DFT results

BaB2C2 (space group I4/mcm, #140)
functional: HSE06
calculated minimum vertical gap between the valence and conduction bands: 0.88 eV

Mn3Ru (space group P4/mmm, #123)
functional: r²SCAN
shear modulus: 77 GPa
elastic modulus (E): 194 GPa

Li2P4S11 (space group C2)
functional: r²SCAN
calculated minimum vertical gap between the valence and conduction bands: 2.84 eV

WAsO4 (space group Pna21)
functional: r2SCAN+rVV10
E_form: -1.8 eV per atom

La2BN3 (space group Pmmn, #59)
functional: r²SCAN
V/N: 17 Å³ per atom

Cu2SnPS4F (space group C2, #5)
functional: r2SCAN+rVV10
crystal density: 4.19 g/cc
E_hull (compound itself excluded from the hull): 49 meV per atom
cohesive energy: 3.86 eV per atom

KP3I4 (space group P-1)
functional: r²SCAN
shear modulus: 3 GPa
elastic modulus (E): 9 GPa

RuTcO4 (space group P2_1, #4)
functional: r²SCAN
E_form: -1.4 eV per atom